Calculated properties

Calculations on the Sn_Se^× defect (next to 3 Pt) in PtSnS2Se2 in P3m1 (24-atom supercell, referenced to the pure elements) with PBE+D3(BJ) yield an E_f of 0.51 eV.

Calculations on the Si_i^× defect in SiGe in Cm (36-atom cell, Si-rich growth conditions) with PBEsol (remark: doubtful: it includes the strain energy of another functional's geometry) yield an E_f of 2.86 eV.

Calculations on the V_N^× defect (next to 6 Ti) in Ti2HfN3 in P-3m1 (24-atom supercell, referenced to the pure elements) with LDA (remark: doubtful: it includes the strain energy of another functional's geometry) yield an E_f of 4.01 eV.

With PBEsol, we obtain for a neutral Cu interstitial in K2NaNb3O9 in P3m1 (30-atom cell, from the pure elements) (remark: doubtful: it includes the strain energy of another functional's geometry) an E_f of 2.64 eV.

Calculations on the Nb_W^× defect in CrWNb2N2 in P4mm (24-atom supercell, referenced to the pure elements) with PET-OMAD-S (machine-learned potential) yield an E_f of -0.23 eV.

Calculations on the V_Y^× defect in NbYBe2Si2 in P-3m1 (24-atom supercell, referenced to the pure elements) with RPBE (remark: doubtful: it includes the strain energy of another functional's geometry) yield an E_f of 4.58 eV.

Calculations on the Cu_Al^× defect in AlCuTi2 in P4/mmm (32-atom supercell, referenced to the pure elements) with PET-OMat-S (machine-learned potential) yield an E_f of 0.77 eV.

With PBE, we obtain for the V_Sb^× defect in Co2Zr2PSb in R3m (24-atom supercell, referenced to the pure elements) an E_f of 4.77 eV.

With SevenNet-0 (machine-learned potential), we obtain for the V_Al^× defect in AlGaIn2N4 in P3m1 (32-atom supercell, referenced to the pure elements) an E_f of 8.29 eV.

With PET-MAD-S 1.6 (machine-learned potential), we obtain for the V_As^× defect (site 2 of 4) in Al5Ga2As7 in P1 (28-atom supercell, referenced to the pure elements) an E_f of 4.06 eV.

Calculations on a neutral As-on-In antisite (site 1 of 2) in In2Ga3AlAs6 in Pm (24-atom cell, from the pure elements) with LDA (remark: doubtful: it includes the strain energy of another functional's geometry) yield an E_f of 1.57 eV.

With PBE, we obtain for the B_P^× defect in zincblende BP (54-atom cell, B-rich growth conditions) (remark: doubtful) an E_f of 2.35 eV.

With PBE+D3(BJ), we obtain for the V_Se^× defect (site 1 of 3) in MoNbSSe3 in P3m1 (24-atom supercell, referenced to the pure elements) an E_f of 2.52 eV.

With r2SCAN, we obtain for the O_i^× defect in MnCuSb in I-4m2 (24-atom supercell, referenced to the pure elements) (remark: doubtful: it includes the strain energy of another functional's geometry) an E_f of 0.29 eV.

Calculations on the V_Br^× defect (site 2 of 2) in Ru2Cl3Br3 in Amm2 (32-atom supercell, referenced to the pure elements) with LDA (remark: doubtful: it includes the strain energy of another functional's geometry) yield an E_f of 2.83 eV.

With PBEsol, we obtain for the Li_i^× defect in GeSi5 in P3m1 (24-atom cell, Ge-rich growth conditions) (remark: doubtful: it includes the strain energy of another functional's geometry) an E_f of 0.12 eV.

Calculations on the V_Se^× defect (next to 2 Bi and 4 Sb) in Bi2Sb2Se3Te3 in P1 (30-atom supercell, referenced to the pure elements) with RPBE+D3 (remark: doubtful: it includes the strain energy of another functional's geometry) yield an E_f of 1.73 eV.

Calculations on the H_i^× defect in Sn3GeS2Se6 in P-3m1 (36-atom supercell, referenced to the pure elements) with SevenNet-0+D3(BJ) (machine-learned potential) yield an E_f of 0.01 eV.

With SevenNet-l3i5 (machine-learned potential), we obtain for the V_Re^× defect (site 1 of 3) in Re7B3 in P6_3mc (40-atom cell, Re-rich growth conditions) an E_f of 2.12 eV.

With AM05, we obtain for the Pt_Al^× defect (10-fold site) in Al4CuPt in R-3m (24-atom supercell, referenced to the pure elements) (remark: doubtful: it includes the strain energy of another functional's geometry) an E_f of -0.13 eV.

Calculations on the V_Ge^× defect (4-fold site) in Ge3Si3N8 in R-3m (28-atom supercell, referenced to the pure elements) with PBE+D3(BJ) (remark: doubtful: it includes the strain energy of another functional's geometry) yield an E_f of 8.24 eV.

Calculations on a neutral V vacancy in V2AlO4 in I41/amd (28-atom cell, from the pure elements) with PBEsol (remark: doubtful: it includes the strain energy of another functional's geometry) yield an E_f of 1.82 eV.

With r2SCAN, we obtain for the Na_Si^× defect in NaSi2 in P4_132 (24-atom cell, Na-rich growth conditions) an E_f of 1.15 eV.

With PBEsol, we obtain for the V_P^× defect (next to 2 P) in HgP4 in P2_1/c (40-atom cell, P-rich growth conditions) an E_f of 1.10 eV.

With r2SCAN, we obtain for a neutral Si interstitial in pyrite-type SiAs2 in Pa-3 (24-atom cell, As-rich) (remark: doubtful: it includes the strain energy of another functional's geometry) an E_f of 1.97 eV.

With PBE+D3(BJ), we obtain for neutral interstitial vanadium in VMoS4 in P-6m2 (24-atom supercell, referenced to the pure elements) an E_f of -0.39 eV.

With LDA, we obtain for the Ti_Te^× defect (next to 3 Ti) in TiHfSe2Te2 in P3m1 (24-atom supercell, referenced to the pure elements) (remark: doubtful: it includes the strain energy of another functional's geometry) an E_f of 3.12 eV.

With optB88-vdW, we obtain for the O_i^× defect in Li3NaS2 in Fd-3m (24-atom supercell, referenced to the pure elements) (remark: doubtful: it includes the strain energy of another functional's geometry) an E_f of -0.21 eV.

With PBEsol, we obtain for a neutral O interstitial in diamond cubic Si in Fd-3m (32-atom cell, from the pure elements) (remark: doubtful) an E_f of -2.57 eV.

With PBEsol, we obtain for the Ge_i^× defect in Si2CGe in Pmm2 (32-atom supercell, referenced to the pure elements) (remark: doubtful) an E_f of 0.94 eV.

Calculations on the V_H^× defect in PtLi2H4 in I4/mmm (28-atom supercell, referenced to the pure elements) with PBE (remark: doubtful: it includes the strain energy of another functional's geometry) yield an E_f of 1.38 eV.

Calculations on the W_Te^× defect (next to 3 Nb) in WNbTe4 in P-6m2 (24-atom supercell, referenced to the pure elements) with MACE-MPA-0 (machine-learned potential) (remark: doubtful: it includes the strain energy of another functional's geometry) yield an E_f of 4.97 eV.